DFT results

Crystal & Symmetry & Method & Result \\
\hline
AmBe$_{2}$Si$_{2}$O$_{7}$ & Pmn2$_{1}$, orthorhombic & r²SCAN & electron density-of-states effective mass 0.27 m₀; effective density of states for electrons at T = 300 K 3.5e+18 cm⁻³; separation between the lowest conduction band and the next one of the same spin 1.19 eV; energy separation to the opposite-spin conduction band minimum 0.50 eV; valence-band density-of-states effective mass 43 m₀; effective density of states for holes at T = 300 K 7e+21 cm⁻³ \\
LaMg2NbN4 & Pmn21 & r²SCAN & electron density-of-states effective mass 0.74 m₀; effective density of states for electrons at T = 300 K 1.6e+19 cm⁻³; energy separation between the two lowest conduction bands 0.24 eV; hole effective mass m$_{p}$* 2.0 m₀; valence-band density-of-states effective mass 3.5 m₀; effective density of states for holes at T = 300 K 1.6e+20 cm⁻³ \\
VO$_{2}$F & P1, triclinic & r²SCAN & electron density-of-states effective mass 7.3 m₀; effective density of states for electrons at T = 300 K 4.9e+20 cm⁻³; energy separation between the two lowest conduction bands 0.22 eV; hole effective mass m$_{p}$* 7.9 m₀; valence-band density-of-states effective mass 10 m₀; effective density of states for holes at T = 300 K 8.1e+20 cm⁻³ \\
Rb3Ho(PO4)2 & P-3m1 & r²SCAN & electron density-of-states effective mass 0.46 m₀; effective density of states for electrons at T = 300 K 7.9e+18 cm⁻³; energy separation between the two lowest conduction bands 0.56 eV; hole effective mass m$_{p}$* 5.7 m₀; valence-band density-of-states effective mass 12 m₀; effective density of states for holes at T = 300 K 1.1e+21 cm⁻³ \\
CuTlCsCl$_{6}$ & C2, monoclinic & r2SCAN+rVV10 & electron density-of-states effective mass 6.7 m₀; effective density of states for electrons at T = 300 K 4.3e+20 cm⁻³; separation between the lowest conduction band and the next one of the same spin 1.01 eV; energy separation to the opposite-spin conduction band minimum 0.94 eV; hole effective mass m$_{p}$* 4.9 m₀; valence-band density-of-states effective mass 4.0 m₀ \\
OsSr$_{2}$Na$_{3}$O$_{6}$ & C2/m, monoclinic & r²SCAN & electron density-of-states effective mass 11 m₀; effective density of states for electrons at T = 300 K 8.6e+20 cm⁻³; separation between the lowest conduction band and the next one of the same spin 0.01 eV; hole effective mass m$_{p}$* 8.3 m₀; valence-band density-of-states effective mass 8.3 m₀; effective density of states for holes at T = 300 K 6e+20 cm⁻³ \\
Mn2OF3 & Cmcm & r2SCAN+U & electron density-of-states effective mass 0.71 m₀; effective density of states for electrons at T = 300 K 1.5e+19 cm⁻³; separation between the lowest conduction band and the next one of the same spin 0.78 eV; energy separation to the opposite-spin conduction band minimum 2.59 eV; hole effective mass m$_{p}$* 2.2 m₀; valence-band density-of-states effective mass 5.0 m₀ \\
C$_{10}$H$_{15}$NO$_{2}$S & P2$_{1}$, monoclinic & r2SCAN+rVV10 & electron density-of-states effective mass 20 m₀; effective density of states for electrons at T = 300 K 2.3e+21 cm⁻³; energy separation between the two lowest conduction bands 0.00 eV; hole effective mass m$_{p}$* 6.9 m₀; valence-band density-of-states effective mass 12 m₀; effective density of states for holes at T = 300 K 9.8e+20 cm⁻³ \\
SiH4Te & Amm2 & r2SCAN+rVV10 & electron density-of-states effective mass 0.77 m₀; effective density of states for electrons at T = 300 K 1.7e+19 cm⁻³; energy separation between the two lowest conduction bands 1.32 eV; hole effective mass m$_{p}$* 1.3 m₀; valence-band density-of-states effective mass 1.4 m₀; effective density of states for holes at T = 300 K 4.3e+19 cm⁻³ \\
BaCr(PO4)2 & P-3 & r2SCAN+U & electron density-of-states effective mass 1.6 m₀; effective density of states for electrons at T = 300 K 5.1e+19 cm⁻³; separation between the lowest conduction band and the next one of the same spin 3.02 eV; energy separation to the opposite-spin conduction band minimum 1.97 eV; hole effective mass m$_{p}$* 5.2 m₀; valence-band density-of-states effective mass 7.7 m₀ \\
ULi$_{4}$F$_{8}$ & Pnma, orthorhombic & r2SCAN+U & electron density-of-states effective mass 24 m₀; effective density of states for electrons at T = 300 K 3e+21 cm⁻³; separation between the lowest conduction band and the next one of the same spin 0.00 eV; energy separation to the opposite-spin conduction band minimum 0.83 eV; valence-band density-of-states effective mass 21 m₀; effective density of states for holes at T = 300 K 2.4e+21 cm⁻³ \\
LiTlSm2S4 & Cmcm & r2SCAN+rVV10 & electron density-of-states effective mass 0.95 m₀; effective density of states for electrons at T = 300 K 2.3e+19 cm⁻³; energy separation between the two lowest conduction bands 0.00 eV; hole effective mass m$_{p}$* 0.92 m₀; valence-band density-of-states effective mass 1.1 m₀; effective density of states for holes at T = 300 K 2.7e+19 cm⁻³ \\
Al$_{4}$InAgTe$_{8}$ & C2, monoclinic & r2SCAN+rVV10 & electron density-of-states effective mass 0.34 m₀; effective density of states for electrons at T = 300 K 5e+18 cm⁻³; energy separation between the two lowest conduction bands 1.04 eV; hole effective mass m$_{p}$* 0.91 m₀; valence-band density-of-states effective mass 1.3 m₀; effective density of states for holes at T = 300 K 3.6e+19 cm⁻³ \\
CoSb$_{2}$O$_{6}$ & P321, trigonal & r2SCAN+U & electron density-of-states effective mass 0.19 m₀; effective density of states for electrons at T = 300 K 2.1e+18 cm⁻³; separation between the lowest conduction band and the next one of the same spin 3.06 eV; energy separation to the opposite-spin conduction band minimum 0.02 eV; hole effective mass m$_{p}$* 12 m₀; valence-band density-of-states effective mass 9.3 m₀ \\
Pr$_{2}$O$_{2}$CN$_{2}$ & P$\bar{3}$m1, trigonal & r²SCAN & electron density-of-states effective mass 2.1 m₀; effective density of states for electrons at T = 300 K 7.5e+19 cm⁻³; energy separation between the two lowest conduction bands 1.04 eV; hole effective mass m$_{p}$* 3.0 m₀; valence-band density-of-states effective mass 7.2 m₀; effective density of states for holes at T = 300 K 4.9e+20 cm⁻³ \\
C$_{4}$H$_{12}$Cu$_{2}$F$_{4}$N$_{2}$O$_{4}$ & C2/c, monoclinic & r2SCAN+rVV10 & electron density-of-states effective mass 18 m₀; effective density of states for electrons at T = 300 K 1.9e+21 cm⁻³; separation between the lowest conduction band and the next one of the same spin 0.00 eV; hole effective mass m$_{p}$* 8.9 m₀; valence-band density-of-states effective mass 11 m₀; effective density of states for holes at T = 300 K 9.1e+20 cm⁻³ \\
Ba(SH)2 & P-3m1 & r2SCAN+rVV10 & electron density-of-states effective mass 1.6 m₀; effective density of states for electrons at T = 300 K 4.9e+19 cm⁻³; energy separation between the two lowest conduction bands 1.34 eV; hole effective mass m$_{p}$* 1.2 m₀; valence-band density-of-states effective mass 2.3 m₀; effective density of states for holes at T = 300 K 8.7e+19 cm⁻³ \\
BeCaSbH & P3m1, trigonal & r²SCAN & electron density-of-states effective mass 1.4 m₀; effective density of states for electrons at T = 300 K 4e+19 cm⁻³; energy separation between the two lowest conduction bands 0.94 eV; hole effective mass m$_{p}$* 0.40 m₀; valence-band density-of-states effective mass 0.71 m₀; effective density of states for holes at T = 300 K 1.5e+19 cm⁻³ \\
C18H6F10 & P-1 & r2SCAN+rVV10 & electron density-of-states effective mass 5.7 m₀; effective density of states for electrons at T = 300 K 3.4e+20 cm⁻³; energy separation between the two lowest conduction bands 1.19 eV; hole effective mass m$_{p}$* 1.4 m₀; valence-band density-of-states effective mass 4.9 m₀; effective density of states for holes at T = 300 K 2.7e+20 cm⁻³ \\
Tl$_{3}$Rb$_{5}$O & Cmcm, orthorhombic & r²SCAN & electron density-of-states effective mass 0.80 m₀; effective density of states for electrons at T = 300 K 1.8e+19 cm⁻³; energy separation between the two lowest conduction bands 0.30 eV; hole effective mass m$_{p}$* 0.86 m₀; valence-band density-of-states effective mass 2.4 m₀; effective density of states for holes at T = 300 K 9e+19 cm⁻³ \\
Mg$_{2}$BN$_{2}$Br & C2/c, monoclinic & r²SCAN & electron density-of-states effective mass 0.35 m₀; effective density of states for electrons at T = 300 K 5.3e+18 cm⁻³; energy separation between the two lowest conduction bands 2.05 eV; hole effective mass m$_{p}$* 2.0 m₀; valence-band density-of-states effective mass 3.8 m₀; effective density of states for holes at T = 300 K 1.9e+20 cm⁻³ \\
PuAlAcO$_{6}$ & P312, trigonal & r²SCAN & electron density-of-states effective mass 14 m₀; effective density of states for electrons at T = 300 K 1.3e+21 cm⁻³; separation between the lowest conduction band and the next one of the same spin 0.01 eV; energy separation to the opposite-spin conduction band minimum 0.65 eV; hole effective mass m$_{p}$* 5.6 m₀; valence-band density-of-states effective mass 5.7 m₀ \\
CuCd$_{2}$P$_{2}$O$_{8}$ & P$\bar{1}$, triclinic & r²SCAN & electron density-of-states effective mass 25 m₀; effective density of states for electrons at T = 300 K 3.1e+21 cm⁻³; separation between the lowest conduction band and the next one of the same spin 1.15 eV; hole effective mass m$_{p}$* 4.4 m₀; valence-band density-of-states effective mass 6.1 m₀; effective density of states for holes at T = 300 K 3.8e+20 cm⁻³ \\
In2GeSe4 & C2/m & r2SCAN+rVV10 & electron density-of-states effective mass 0.49 m₀; effective density of states for electrons at T = 300 K 8.6e+18 cm⁻³; energy separation between the two lowest conduction bands 1.00 eV; hole effective mass m$_{p}$* 0.33 m₀; valence-band density-of-states effective mass 0.93 m₀; effective density of states for holes at T = 300 K 2.3e+19 cm⁻³ \\